{"compound": "3C-SiC", "space_group": "F-43m", "system": "Mg on C's site, charge +4, Mg relaxed off the site, like an interstitial beside a vacancy, no free-carrier scattering, 1e20 defects/cm³", "method": "r2SCAN + T-matrix and Boltzmann transport", "remark": "this method missed its lab check on dopants that give free carriers; the defect's scattering is probably a little low; may not be converged in the phonon mesh", "drop in κ_lat at T = 300 K [%]": 64, "increase in thermal resistivity at 300 K [m K/kW]": 3.5}
{"compound": "alpha-Al2O3", "space_group": "R-3c", "system": "substitutional beryllium on the aluminum site (Be_Al), orientationally averaged, 1×10²⁰ cm⁻³ defects in the +3 charge state, Be displaced from the lattice site on relaxation, without phonon–carrier scattering", "method": "PBEsol (partly with r2SCAN force constants) + T-matrix and Boltzmann transport", "remark": "the same calculation in r2SCAN missed its lab check on dopants that give free carriers; the defect's scattering is probably a little low", "drop in κ_lat at T = 300 K [%]": 27, "increase in thermal resistivity at 300 K [m K/kW]": 9.9}